Simulation summary

With PBEsol, with HSE06's band energies, we obtain for ordered Sc0.5In0.5N (Pmc21) a size of the Seebeck coefficient with 10¹⁸ electrons per cm³, by that model of 320 μV/K and an electrons' density-of-states mass on HSE06's bands of 0.35 mₑ. Calculations on Cu2GaAlTe4 (I-4) with PBEsol, with HSE06's band energies yield a size of the Seebeck coefficient with 10¹⁸ electrons per cm³, by that model of 340 μV/K and an electrons' density-of-states mass on HSE06's bands of 0.44 mₑ. Calculations on Ca2PI (R-3m) with PBEsol, with HSE06's band energies yield a size of the Seebeck coefficient with 10¹⁸ electrons per cm³, by that model of 470 μV/K and an electrons' density-of-states mass on HSE06's bands of 1.10 mₑ. Calculations on wurtzite AlN (P63mc) with PBEsol, with HSE06's band energies yield a size of the Seebeck coefficient with 10¹⁸ electrons per cm³, by that model of 320 μV/K and an electrons' density-of-states mass on HSE06's bands of 0.31 mₑ.